{"compound": "Bi2Sn3Se6", "space_group": "#166", "method": "optB86b-vdW", "volume [Å³/atom]": 28.0}
{"compound": "BeSO4", "space_group": "I-4", "method": "HSE06", "calculated least direct gap [eV]": 9.35}
{"compound": "TiSnO4", "space_group": "#113", "method": "HSE06", "calculated band gap [eV]": 3.49}
{"compound": "orthorhombic MgSiN2", "space_group": "Pna21", "method": "DD-r2SCANH", "excess of the least direct gap over the band gap by DD-r2SCANH [eV]": 0.45}
{"compound": "ScV3O9", "space_group": "C2/c", "method": "r2SCAN", "energy of formation [eV/atom]": -2.79}
{"compound": "Bi2FeGaO6", "space_group": "#1", "method": "r2SCAN", "calculated band gap [eV]": 2.16}
{"compound": "MgCr3VS8", "space_group": "#160", "method": "r2SCAN", "energy of formation [eV/atom]": -1.07}
{"compound": "Hg3In2S6", "space_group": "#146", "method": "r2SCAN+rVV10", "net moment [μB/atom]": 0.00}
{"compound": "delta-FeAl3Si2", "space_group": "#60", "method": "r2SCAN", "energy of formation [eV/atom]": -0.15}
{"compound": "YAlSi", "space_group": "#63", "method": "revTPSS", "density [g/cm³]": 4.13, "states at Fermi level [per eV per atom]": 0.30}
{"compound": "NaCuS2", "space_group": "#14", "system": "(010) surface plane", "method": "r2SCAN+rVV10", "surface energy [J/m2]": 0.51}
{"compound": "MgCrF6", "space_group": "#148", "method": "r2SCAN+U", "remark": "not an altermagnet", "spin polarisation of a current along its best direction [%]": 0.00, "largest altermagnetic splitting [eV]": 0.00, "mean altermagnetic splitting [eV]": 0.000}